Simulation summary

Within SevenNet-l3i5 (machine-learned potential), MnZn (space group P4/mmm) is found to have a formation energy from the elements of 0.0 eV per atom. YAuPd₄ (space group F-43m) was studied in MS0, where its formation energy from the elements equals -0.6 eV per atom. Within PET-OMat-S (machine-learned potential), Ag₄CuAuBi₂Te₈ (space group I-4m2) is found to have a formation energy from the elements of 0.0 eV per atom. Within r²SCAN, ordered Ba₀.₅Sr₀.₅Cd₂O₃ (space group C2/m) (remark: doubtful: it includes the strain energy of another functional's geometry) is found to have a formation energy from the elements of -1.8 eV per atom.